Calculated properties

Compound, Case, Theory, Remark, Initial-state part of the S 2p shift (relative to the mean line inside the monolayer MoS2 without the defect) [eV], Final-state (screening) part of the S 2p shift (relative to the mean line inside the monolayer MoS2 without the defect) [eV]
monolayer MoS2 capped with amorphous SiO2, S atom (bonded to 3 Mo at 2.36 to 2.37 Å; 0.7 Å from the defect's centre; 1.7 Å into the monolayer MoS2 from the interface) at an S vacancy (charge -1; spin moment 1 μB; 1.5 Å into the monolayer MoS2 from the interface) in a stack, PBEsol ΔSCF on HSE06+D3(BJ) geometries, atoms' shifts narrowly missed their lab check; one small model of the interface; includes a wider rearrangement of the stack; atoms move off their sites, -0.51, 0.12